Ga₂Pu(10-10) surface (space group P6/mmm), terminated by Ga over Pu by r2SCAN → WF 4.39 eV
MnN2Se2 (space group C2/m), (001) surface, ending in N over N by r2SCAN+rVV10 → WF 5.24 eV
Mn₅Si₂(100) surface (space group P4₁2₁2), terminated by Mn over Si by r2SCAN → WF 4.02 eV
F₃Ir(10-11) surface (space group R-3c), terminated by half a plane of Ir over F by r2SCAN → WF 7.13 eV
Ir₄Ta₃W(112) surface (space group Pmmm), terminated by Ir4Ta3W over Ir4Ta3W by r2SCAN → WF 4.73 eV
MnTa4S8 (space group P63/mmc), (10-10) surface, ending in Ta over 2 S by r2SCAN → WF 4.27 eV
MnO₆ReSr₂ double perovskite(001) surface, terminated by Sr₂O₂ over 2 O by r2SCAN → WF 1.64 eV
AlCu₇(100) surface (space group Fm-3m), terminated by Cu₃Al over 4 Cu by r2SCAN → WF 4.52 eV
Al₉BaFe₂(10-10) surface (space group P6/mmm), terminated by half a plane of BaAl over 2 Al by r2SCAN → WF 3.50 eV
Al₈Au₄SiSr(100) surface (space group P4mm), terminated by SrAu₂Al₄ over Au₂Al₄Si by r2SCAN → WF 4.01 eV
MgHf2Zn3 (space group P4/mmm), (001) surface, ending in Zn over Hf, Zn and Hf by r2SCAN → WF 3.84 eV
Mo9Se11 (space group Cmcm), (110) surface, ending in Se over Mo, 2 Se, Se, 2 Mo and 2 Mo by r2SCAN → WF 5.57 eV
MoAl12 (space group Im-3), (100) surface, ending in 4 Al over MoAl4 by r2SCAN → WF 4.11 eV
In₉Ni₄Y₁₁(010) surface (space group Cmmm), terminated by 2 In over 2 In by r2SCAN → WF 4.19 eV
C₂Ge₂La₅(010) surface (space group Pbam), terminated by La over Ge by r2SCAN → WF 2.18 eV
Ag₃MgZn₄(001) surface (space group Immm), terminated by half a plane of Zn over AgZn by r2SCAN → WF 4.09 eV
HoZn₂(011) surface (space group Imma), terminated by HoZn over Zn by r2SCAN → WF 3.43 eV
AsBiLa₃O(001) surface (space group P2₁/m), terminated by O over La by r2SCAN+rVV10 → WF 2.48 eV
B2 PdZr(100) surface (space group Pm-3m), terminated by half a plane of Pd over Zr by r2SCAN → WF 4.34 eV
Sc8CoNi2 (space group C2/m), (100) surface, ending in half a plane of Co over Sc by r2SCAN → WF 2.80 eV
NiPTa₄(100) surface (space group P4/mcc), terminated by Ta over Ta and Ni by r2SCAN → WF 3.83 eV
Ge₃Li₂Nd₂(010) surface (space group Cmcm), terminated by 2 Li over Ge by r2SCAN → WF 3.22 eV
Ca3MgIn (space group Cmcm), (110) surface, ending in Ca over In, Ca and Mg by r2SCAN → WF 2.92 eV
AuGeTb(0001) surface (space group P6₃mc), terminated by Au over Ge by r2SCAN → WF 5.03 eV